Calculated properties

When ZrHg2Cl5 in I4/m is calculated with r2SCAN+D4, the minimum ħω_p over polarizations is 0.16 eV, the −ε′/ε″ (633 nm) is 0.00, the optical reflectivity at a wavelength of 633 nm is 14 % and the total solar absorptance of a smooth, flat surface is 76 %. When Sn2Sb12P7 in P-3 (wavelength: 633, thickness: 10) is calculated with PBEsol, the minimum ħω_p over polarizations is 4.07 eV, the second-highest principal plasma energy divided by the highest is 1, the optical reflectivity at a wavelength of 633 nm is 78 %, the −ε′/ε″ (633 nm) is 0.94, the perceptual lightness L* is 90 and the color coordinate a* is 0.00. When ZrDy5S8 in Immm (wavelength: 555, thickness: 200) is calculated with PBEsol, the minimum ħω_p over polarizations is 3.52 eV, the second-highest principal plasma energy divided by the highest is 0.87, the transparency bandwidth above the lowest plasmon energy is 0.69 eV, the optical reflectivity at a wavelength of 555 nm is 15 %, the −ε′/ε″ (555 nm) is 0.00 and the perceptual lightness L* is 46. We ran PBEsol on Zr3Sc2S7 in C2/m (wavelength: 633, thickness: 200) and found that its minimum ħω_p over polarizations is 0.86 eV, its second-highest principal plasma energy divided by the highest is 0.71, its optical reflectivity at a wavelength of 633 nm is 36 %, its −ε′/ε″ (633 nm) is 0.00, its perceptual lightness L* is 62 and its color coordinate a* is 8. We ran PBEsol on TaHgS2 in P63/mmc (wavelength: 633, thickness: 200) and found that its minimum ħω_p over polarizations is 3.09 eV, its second-highest principal plasma energy divided by the highest is 1, its optical reflectivity at a wavelength of 633 nm is 24 %, its −ε′/ε″ (633 nm) is 0.00, its perceptual lightness L* is 59 and its color coordinate a* is 0.00. We ran r2SCAN on PtCaBa in Pnma and found that its minimum ħω_p over polarizations is 2.16 eV, its total solar absorptance of a smooth, flat surface is 44 %, its −ε′/ε″ (633 nm) is 0.73, its optical reflectivity at a wavelength of 633 nm is 62 % and its T_vis (daylight, 10 nm thick film) is 53 %. When Bi2SrRbO6 in Fm-3m (wavelength: 633, thickness: 10) is calculated with PBE, the minimum ħω_p over polarizations is 3.70 eV, the transparency bandwidth above the lowest plasmon energy is 0.00 eV, the optical reflectivity at a wavelength of 633 nm is 12 %, the −ε′/ε″ (633 nm) is 0.00, the perceptual lightness L* is 42 and the color coordinate a* is -1. When MgPo6Te2 in P4/nmm is calculated with r2SCAN, the minimum ħω_p over polarizations is 0.06 eV, the total solar absorptance of a smooth, flat surface is 10 %, the −ε′/ε″ (350 nm) is 3.39, the optical reflectivity at a wavelength of 350 nm is 83 %, the T_vis (daylight, 10 nm thick film) is 40 % and the 350 nm reflectivity contrast between light polarizations is 8 points.